DFT results

[PBEsol on r2SCAN+rVV10 geometries] isolated slab with 6 metal-atom layers built from bulk P42/nmc ZrO₂ in the (101) orientation, indices referred to a 3.6 × 3.6 × 5.2 Å cell, clean surfaces, 2 Ga substituting for Zr and 1 O vacancy per 45 Å² surface cell, dopants in the top cation layer (remark: the same calculation in r2SCAN+rVV10 missed its lab check; the doped film is only metastable with the dopants in the middle): E_seg of Ga from mid-film, negative = favorable = -0.529 eV per Ga
[one-shot HSE06 on r2SCAN+rVV10 orbitals and geometries] wurtzite ZnO (101̄0) slab model (space group P63mc, 6 cation layers, no substrate), 2×1, no adsorbates, 1 Ga_Zn + 1 N_O / 34 Å², dopants in cation layer 2 counted from the surface (remark: the same calculation in r2SCAN+rVV10 missed its lab check): E_seg of Ga from mid-film, negative = favorable = -0.111 eV per Ga